Computed values

With r2SCAN meta-GGA, we obtain for HfOsGa2 in Cmcm, no. 63 a volume of 16 Å³ per atom.